rhombohedral RbNa2AsCl6 (space group R-3, no. 148) by MS-B86bl (remark: doubtful: it includes the strain energy of another functional's geometry) => ΔEf -1.37 eV per atom
BaSr2Cu3As3 (space group R32) by MS2 (remark: doubtful: it includes the strain energy of another functional's geometry) => ΔEf -0.77 eV per atom
rhombohedral K4NaAt5 (space group R-3m, no. 166) by r²SCAN+rVV10 => ΔEf -1.63 eV per atom
tetragonal MoCo8 (space group I4/mmm, no. 139) by PBEsol => ΔEf 0.04 eV per atom
HfPt2S6 (space group R-3), sheet, 1 layer by r²SCAN+D3(BJ) => ΔEf -0.82 eV per atom
MnFeCoPd (space group P4mm) by HSE06 (remark: doubtful: it includes the strain energy of another functional's geometry) => ΔEf -0.06 eV per atom
trigonal HfZr2Ru3 (space group P-3m1, no. 164) by PBEsol => ΔEf -0.68 eV per atom
triclinic GaS2 (space group P-1, no. 2) by rSCAN (remark: doubtful: it includes the strain energy of another functional's geometry) => ΔEf -0.58 eV per atom
cubic Rh3Ga (space group Pm-3m, no. 221) by PBEsol => ΔEf -0.25 eV per atom
CrB-type TaB by BEEF-vdW (remark: doubtful: it includes the strain energy of another functional's geometry) => ΔEf -0.82 eV per atom
orthorhombic As2Se3 (space group Pnma, no. 62) by PET-OMAD-S (machine-learned potential) => ΔEf -0.11 eV per atom; vs measured: As2Se3 (phase not stated): formation enthalpy = -102.51 kJ/mol (single crystal, 298.15 K)
Y3MnAl3Ge2 (space group P-62m) by optB88-vdW (remark: not the ground state; doubtful: it includes the strain energy of another functional's geometry) => ΔEf -0.69 eV per atom
monoclinic Co2Pt5Ni3 (space group C2/m, no. 12) by PET-OMat-S (machine-learned potential) => ΔEf -0.10 eV per atom
tetragonal FeRh5Ga4 (space group P4/mmm, no. 123) by r2SCAN => ΔEf -0.64 eV per atom
YSc4 (space group I4/mmm) by LDA (remark: doubtful: it includes the strain energy of another functional's geometry) => ΔEf 0.10 eV per atom
tetragonal Rh2AgSn2 (space group P4/mbm, no. 127) by MACE-MPA-0 (machine-learned potential) => ΔEf -0.32 eV per atom
TaMo5Pt10 (space group Immm) by HSE06 => ΔEf -0.27 eV per atom
tetragonal Pt3Cu2 (space group P4/m, no. 83) by rev-vdW-DF2 (remark: doubtful: it includes the strain energy of another functional's geometry) => ΔEf -0.09 eV per atom
cubic PdPt3Cu4 (space group Im-3m, no. 229) by RPA@r²SCAN => ΔEf -0.15 eV per atom
hexagonal In2Se (space group P6_3/mmc, no. 194) by PET-OMat-S (machine-learned potential) => ΔEf -0.31 eV per atom
FeZn2Al4Ga2 (space group Amm2) by PET-OMat-S (machine-learned potential) => ΔEf -0.08 eV per atom
ScZrSe3 (space group P-6c2) by SCAN (remark: doubtful: it includes the strain energy of another functional's geometry) => ΔEf -1.69 eV per atom
tetragonal Sc3PdNi2 (space group P4/mmm, no. 123) by WC (remark: doubtful: it includes the strain energy of another functional's geometry) => ΔEf -0.64 eV per atom
hexagonal ZrRh6Ge4 (space group P-6m2, no. 187) by PBEsol => ΔEf -0.68 eV per atom
tetragonal SrCaPb4Sn2Te8 (space group I4/mmm, no. 139) by r2SCAN => ΔEf -0.80 eV per atom
cubic Ba2TiRuO6 (space group Fm-3m, no. 225) by HSE06 => ΔEf -2.53 eV per atom
hexagonal W4Mo3C7 (space group P-6m2, no. 187) by WC (remark: doubtful: it includes the strain energy of another functional's geometry) => ΔEf -0.25 eV per atom
SrNa2SeS (space group C2/m) by PBEsol => ΔEf -1.47 eV per atom
trigonal Ta2NbWC2 (space group P3m1, no. 156) by vdW-DF3-opt2 (remark: doubtful: it includes the strain energy of another functional's geometry) => ΔEf -0.50 eV per atom
orthorhombic Ti2ZnGe3 (space group Amm2, no. 38) by r²SCAN+D3(BJ) => ΔEf -0.44 eV per atom
hexagonal BaLaZn4 (space group P6/mmm, no. 191) by r²SCAN+SOC => ΔEf -0.32 eV per atom
SrLaCu2Sb2 (space group P-3m1) by r²SCAN+SOC (remark: doubtful: it includes the strain energy of another functional's geometry) => ΔEf -0.88 eV per atom